Simulation summary

Q: What does vdW-DF2 give for monoclinic Ca2PbBr6 [C2/m, no. 12]?
A: The enthalpy of formation is -2.08 eV/atom.

Task: estimate the r2SCAN+D3(BJ) result for orthorhombic Mg2ZrO4 [Imma, no. 74].
Answer: enthalpy of formation -3.26 eV/atom

Task: estimate the r2SCAN+D3(BJ) result for monoclinic BiSbTe2Cl2 [Pm, no. 6].
Answer: enthalpy of formation -0.63 eV/atom

Q: What does HSE give for orthorhombic CaNi2PtAl2 [Cmmm, no. 65]?
A: The enthalpy of formation is -0.77 eV/atom.

Q: What does AM05 give for CuNi2AuN [P4/mmm]?
A: The enthalpy of formation is -0.07 eV/atom.

Task: estimate the LDA result for Rb2Mg2AsBi [P4mm].
Answer: enthalpy of formation -0.61 eV/atom

Q: What does r²SCAN give for tetragonal ordered In0.5Ga0.5Sb0.5As0.5 [P4/nmm, no. 129]?
A: The enthalpy of formation is 0.00 eV/atom.

Q: What does GGA-PBEsol give for Cd2SnSiAs4 [I-4]?
A: The enthalpy of formation is -0.09 eV/atom.